First-principles data

DD-PBE0 predicts that the nitrogen-on-oxygen substitutional defect in amorphous indium-gallium-zinc oxide (In:Ga:Zn molar ratio of 4:1:1) (at an O site originally bonded to Ga at 2.00 Å, Zn at 2.07 Å, In at 2.27 Å, In at 2.30 Å) (remark: a learned potential made the glass; not checked against measurements, and a related check on crystals missed; a single hole may be bound too weakly; one site in one model; includes a lasting rearrangement of the glass) has an effective correlation energy U of -0.63 eV.